r2SCAN run on zinc-blende BN, La-on-B substitution (LaB), electrically neutral finished: La displacement from the ideal lattice site = 0.00 Å
ωB97M-V//ωB97X-D3(BJ) run on Br-atom loss on electron ionization of gaseous NClBr (products: NCl⁺ + Br + 2 e⁻) (remark: not checked against measurements) finished: thermochemical threshold E_th(0 K) = 12.18 eV
B3LYP-D4/C-PCM run on Al–O bond cleavage in the aluminum silicate cluster model Al(OH)2(H2O)–OSi(OH)3 by HF with H3O⁺ in aqueous solution, with 3 extra waters treated explicitly, 1 mol L⁻¹ preassembled etchant, metal first coordinates the incoming group (remark: this method missed its lab check; the metal has fewer neighbors than in many solids, so may react far more easily than its film; the metal may hold too few waters; ωB97M-V's barriers on metals are below measured ones; forms with a further bridge, which can be much lower, were left out) finished: ΔG at 25 °C from the lower to the upper of the two points defining the ωB97M-V barrier = 63.7 kJ/mol
r2SCAN run on amorphous Ga2O3, Ga atom (bonded to 5 O at 1.85 to 2.02 Å) (the 2nd highest in coupling of 3 such), quenched sample no. 2, free of defects (remark: such values missed their lab check; a learned potential made the glass) finished: NQCC C_Q for Ga-71 = -12.5 MHz, electric-field-gradient (EFG) asymmetry η = 0.52
ωB97M-V//r2SCAN+rVV10 run on CHF3 adsorbate on non-crystalline SiO2 with an areal density of 4.1 Si-CH3 groups per nm², adsorbed without dissociation, 0.69/nm² (remark: not checked against measurements; one small patch, and a learned potential made the glass) finished: adsorption energy (negative if bound) = -0.42 eV
optB88-vdW//rev-vdW-DF2 run on step H2* + F* → HF* + H* on Mo(110) with a preadsorbed F coverage of 10.7 nm⁻², simulation cell of 1.12 nm² in the surface plane (remark: the same calculation in rev-vdW-DF2 missed its lab check on clean surfaces' barriers; an adsorbed state may be short-lived; the layer rearranges into a higher form than its reference, and a lower one may exist; the layer has a lower arrangement that the search missed) finished: activation barrier from reactants adsorbed at infinite separation = 1.07 eV
r2SCAN run on zircon-type HfSiO4, P-on-Si substitution (PSi), spin-polarized, total moment 1 μB at charge state -2 and 0 μB at charge state -3 (remark: one charge is never the lowest (negative U); it has rearranged away from the named sites; one vibration describes it poorly; such values missed their lab check) finished: S (q = -2, from the q = -3 geometry) = 44, energy of the effective phonon mode at charge -2, 1D configuration coordinate for the -2/-3 transition = 43 meV, S (q = -3, from the q = -2 geometry) = 48, energy of the effective phonon mode at charge -3, 1D configuration coordinate for the -2/-3 transition = 33 meV, FWHM at 0 K of the luminescence from hole capture by a centre of charge -3 = 0.46 eV
PBE0-D3(BJ)/SMD//B3LYP-D4 with 12 explicit outer waters run on the aqueous equilibrium [VO3(OH)]²⁻ ⇌ [VO4]³⁻ + H⁺ (remark: the same calculation in ωB97M-V/SMD missed its lab check; the method's mean absolute error on like measurements is 2.2 log units) finished: negative base-10 logarithm of the acid dissociation constant at 25 °C = 12.2
DD-PBE0 on HSE06 geometries run on Si-I, substitutional Al impurity paired with a substitutional Zn impurity (AlSi–ZnSi), charge 0, spin 1/2, about Cs symmetry, nucleus: Al with 3 Si at 2.40 to 2.41 Å and 1 Zn at 2.88 Å, part of the defect, 4.02 Å from the atom with the most spin (remark: the cell is far too small for this state) finished: ²⁷Al quadrupolar coupling constant = 27.0 MHz, Voronoi spin population of the atom = 0.013 electrons
HSE06 ΔSCF on r2SCAN geometries run on a-InGaZnO4 cooled at a rate of 270 × 10¹² K/s, In atom (with a share of the trapped electrons; neighbours O at 2.10, 2.19, 2.19 and 2.20 Å; nearest metal In at 2.80 Å; 3.04 Å from the defect) at interstitial H (charge -1; as a hydroxyl; nearest metals Zn at 2.5 Å, In at 2.7 Å, Ga at 2.9 Å, In at 3.0 Å and In at 3.0 Å) (remark: not checked against measurements; a learned potential made the glass; it may ionize in a larger cell; metals trap two of the electrons, and in HSE06 such forms are almost never as stable as charge +1; without the cell's charged background, about 0.2 eV higher per unit of positive charge) finished: In 3d chemical shift in binding energy, referenced to the average of all In sites in the defect-free film = -0.85 eV
a mean-field microkinetic model on RPBE//rev-vdW-DF2 (worse than guessing on published processes) run on thermal ALD of Rh on Rh(111) from Rh(CH2CHCH2)(CO)2, then O3, then H2, doses: 10 Pa for 2 s then 100 Pa for 10 s then 100 Pa for 10 s, with 5 s purges (remark: this model missed its lab check; the model has no sink for the precursor's carbon, so any that stays limits growth; unlimited, CVD-like growth from an endless supply of gas, with solid C favoured) finished: net Rh deposition per ALD cycle at 300 °C = 67 atoms/nm², net Rh deposition per ALD cycle at 400 °C = 360 atoms/nm²
r2SCAN+rVV10 run on pristine GaAs(001) c(4×4)β, reaction PH3(g) → PH2* + H* (dissociative adsorption) at the two atoms of one dimer (bare As and bare As), dimer at the centre of its block, simulation cell of 1.28 nm² finished: transition-state interatomic distance of the P–As bond made in the reaction = 2.54 Å, transition-state interatomic distance of the H–As bond made in the reaction = 1.67 Å, TS bond length of the P–H bond that is cleaved = 1.89 Å, lower bound on ν_imag at the transition state = 744 cm-1
rev-vdW-DF2 run on hfac* → CF2C(O)CHC(CF3)O* + F* on the Cu(111) surface, hfac: hexafluoroacetylacetonate (remark: not checked against measurements) finished: ΔE of reaction with adsorbates at infinite separation = 0.14 eV
r2SCAN (VASP) run on AlN in F-43m, As on N's site at the intrinsic stacking fault on (111), charge 0 finished: relaxation volume at a bulk-like site far from the fault plane = 18.0 Å3
scalar-relativistic CCSD(T) run on single gas-phase pair of neutral O and Zn atoms, zero of energy at infinitely separated atoms, lowest electronic state obtained (remark: not checked against measurements) finished: two-body interaction energy at 1.5 Å separation = -0.651 eV, two-body interaction energy at 1.6 Å separation = -1.289 eV
PBE0-D3(BJ)//ωB97X-D3(BJ) run on the gas-phase dissociative electron attachment e⁻ + Rh(Me-amd)(cod) → Rh(cod) + Me-amd⁻, Me-amd: N,N'-dimethylacetamidinato, cod: 1,5-cyclooctadiene (remark: not checked against measurements) finished: thermochemical threshold E_th(0 K) = 2.16 eV
rev-vdW-DF2 run on adlayer of acac on Si-terminated CoSi2(111), 1.49 nm² cell, acac: acetylacetonate (remark: not checked against measurements) finished: adsorbate formation energy, averaged over all adsorbates at 0.7/nm², with respect to CH4(g), H2O(g) and H2(g) = 4.26 eV, adsorbate formation energy, averaged over all adsorbates at 1.3/nm², with respect to CH4(g), H2O(g) and H2(g) = 4.27 eV, adsorbate formation energy, averaged over all adsorbates at 2.0/nm², with respect to CH4(g), H2O(g) and H2(g) = 4.31 eV, adsorbate formation energy, averaged over all adsorbates at 2.7/nm², with respect to CH4(g), H2O(g) and H2(g) = 4.27 eV, adsorbate formation energy, averaged over all adsorbates at 3.4/nm², with respect to CH4(g), H2O(g) and H2(g) = 4.51 eV
harmonic transition-state theory on RPBE//rev-vdW-DF2 run on reaction of adsorbed RuF5 with adsorbed Si(CH3)3 to form adsorbed RuF4 and SiF(CH3)3 on Ru(0001) (remark: further bonds break past the saddle) finished: log10 of the site-normalized backward rate constant in s⁻¹ at unit coverages, 300 °C = -5.4
DD-PBE0 on r2SCAN geometries run on one excess Sn atom in methyl-terminated silicate glass (SiCOH) having 2 methyl groups per 3 Si atoms, averaged over cells with only the lowest-energy site of each counted (remark: not checked against measurements; the glass is a bond-switching model) finished: charge-state transition level (2+/+) referenced to the VBM = 4.12 eV, charge-state transition level (+/0) referenced to the VBM = 5.15 eV
B2GP-PLYP-D3(BJ)//ωB97X-D3(BJ) run on gaseous Zr(O)H, name: hydridooxozirconium (remark: not checked against measurements) finished: ionization energy without geometry relaxation = 6.98 eV, adiabatic IP = 6.97 eV, E(neutral) − E(anion) with both at the neutral equilibrium geometry = 1.09 eV, electron affinity E(optimized neutral) − E(optimized anion) = 1.15 eV, vertical electron detachment energy of the anion = 1.16 eV
r2SCAN-D4/SMD//B3LYP-D4 run on the aqueous cleavage of the Si-O bond of Si(CH3)3-OSi(OH)3 (a cluster model of a silylated oxide or low-k film) by HCl, 3 further explicit waters, etchant at 1 mol/L, its parts already together, direct path with no adduct (remark: this method missed its lab check) finished: activation free energy at 25 °C (largest rise from the reactants or any earlier minimum) = 107.5 kJ/mol, log10 k (Eyring, per bond, k in s⁻¹, 25 °C, 1 M preassociated etchant) = -6.0
optB88-vdW//rev-vdW-DF2 run on dissociation of adsorbed Sc(N(CH3)2) into adsorbed Sc and adsorbed N(CH3)2 on Al/Sc-terminated Al3Sc(111) (remark: the same calculation in rev-vdW-DF2 missed its lab check) finished: intrinsic activation energy of the surface step, from the adsorbed reactant = 1.25 eV
PBE0-D3(BJ)//ωB97X-D3(BJ) run on the gas-phase dissociative ionization e⁻ + SiH3(iPr-amd) → SiH3 + iPr-amd⁺ (rearranged) + 2 e⁻, iPr-amd: N,N'-diisopropylacetamidinato (remark: not checked against measurements) finished: thermochemical threshold E_th(0 K) = 9.30 eV
ωB97X-D3(BJ) run on gaseous AlMe2(SiH3)⁺, doublet, cation of: dimethyl(silyl)aluminium finished: Hirshfeld atomic charge of Al = 0.70 e, Hirshfeld fragment charge per coordinated methyl group = -0.03 e, net Hirshfeld charge of the SiH3 fragment = 0.36 e, Hirshfeld spin population ρ_spin(Al) = 0.23, sum of Hirshfeld atomic spin populations within each CH3 ligand = 0.08, Hirshfeld spin population of the silyl group = 0.61
transition-state theory on rev-vdW-DF2//r2SCAN+rVV10 run on amorphous Si2N2O surface model with NH2, OH and NH groups at respective areal densities of 1.7, 3.4 and 3.4 nm⁻², GeH4 adsorbed, 10 Pa gas pressure, 1.18 nm² cell (remark: not checked against measurements; one patch of a glass that a learned potential made; the slab has a lower form) finished: log10 of the equilibrium fractional coverage of the molecular (non-dissociated) precursor state at 250 °C, ignoring its reactions = -8.6
ωB97X-D3(BJ) run on reactant complex of the gas-phase oxidative addition Ir(MeCp) + NH3 → IrH(MeCp)(NH2), 2S+1 = 3 finished: entropy minus the summed entropies of the isolated reactants, all at 1 bar and 298 K = -139.6 J/(mol K), total Hirshfeld charge of the reactant 1 fragment = -0.27 e, fragment spin population of reactant 1 = 1.92
HSE06 run on YAG (Al5Y3O12), Ga-on-Y substitution (GaY) (remark: a charge may not be stable; the carriers may be the host's own; the host's gap may be too narrow) finished: charge-state transition level (3+/2+) referenced to the VBM = 0.06 eV, charge-state transition level (3+/2+) under the CBM = 6.24 eV
rev-vdW-DF2 run on splitting of chemisorbed RuF2 into adsorbed RuF and a fluorine adatom on Al-terminated RuAl(100) (remark: the barrier may be too low, as DFT didn't follow the whole path; an earlier saddle may be higher) finished: Ru-F bond length in the transition state (breaking bond) = 3.27 Å, modulus of the imaginary harmonic frequency of the transition structure on a rigid slab = 95 cm-1, q_Bader(ads) at the TS = -3.15 e, ZPE difference between transition state and initial state = -0.03 eV
r2SCAN+rVV10//rev-vdW-DF2 run on reaction Ir(EtCp)(chd)(g) + 69/2 N2O(g) → Ir(s) + 13 CO2(g) + 69/2 N2(g) + 17/2 H2O(g), chd: 1,3-cyclohexadiene (remark: this method missed its lab check, putting depositions too far uphill) finished: reaction energy (electronic) = -85.64 eV, reaction free energy at 200 °C with each gas at 1 bar = -102.01 eV, reaction free energy at 300 °C with each gas at 1 bar = -105.09 eV, reaction free energy at 400 °C with each gas at 1 bar = -108.24 eV
ωB97X-D3(BJ) run on gaseous CHFI, name: fluoroiodomethyl radical finished: ω_1 (harmonic, 6 modes in ascending order) = 298 cm-1, ω_2 (harmonic, 6 modes in ascending order) = 578 cm-1, ω_3 (harmonic, 6 modes in ascending order) = 697 cm-1, ω_4 (harmonic, 6 modes in ascending order) = 1191 cm-1, ω_5 (harmonic, 6 modes in ascending order) = 1292 cm-1, ω_6 (harmonic, 6 modes in ascending order) = 3191 cm-1
rev-vdW-DF2//r2SCAN+rVV10 run on amorphous HfO2 with 6.7 F per nm², reaction Hf(hfac)3* + F* → Hf vacancy + HfF(hfac)3(g) at a top Hf atom (originally bonded to 5 F and 1 O), 1.19 nm² cell (remark: not checked against measurements; a state may be metastable; crowded by its periodic images; one patch of a glass that a learned potential made; the surface is metastable, as it has a lower form) finished: etch product desorption energy = 3.30 eV
rev-vdW-DF2 run on otherwise H-covered Ge(110), band of the Ge-H stretch of GeH bonded to three Ge (one mode per cell) at the reacting site before the step GeH4(g) → GeH3* + H* (at two bonded surface atoms (bare Ge and bare Ge)), 1.4 nm² cell finished: bond length averaged over the stretching bonds = 1.566 Å